LiCrSe2 (lithium chromium selenide), (11-20) film, about 7 Å thick ({110} on the underlying cubic axes), with Na for the outermost Li | DFT (r2SCAN) | E_vac − E_CBM 4.1 eV